Calculated properties

When TaWMo4 (Cmmm, no. 65) is calculated with HSE06, the calculated band gap is 0.0 eV.
When TaSi2 (P4/nmm, no. 129) (using the TaGe2 cell parameters) is calculated with GGA-PBEsol, the ρab (phonon-limited, 300 K) is 32.35 μΩ·cm, the c-axis electron-phonon resistivity at room temperature is 63.34 μΩ·cm, the electron-phonon coupling strength λ is 0.573 and the electron mean free path at room temperature is 4.269 nm. Experiment gives unstrained TaSi2 (CrSi2 type, P6222) a resistivity of 40.1 μΩ cm (single crystal, in the basal plane, 298 K) and a resistivity of 20.2 μΩ cm (single crystal, along c, 298 K).
When Ga5N2AsSb2 (R3m) is calculated with HISS, the mean atomic volume is 20 A^3/atom.
We ran HSE06 on CaTe3 (Aea2, no. 41) and found that its calculated minimum direct band gap is 0.405 eV.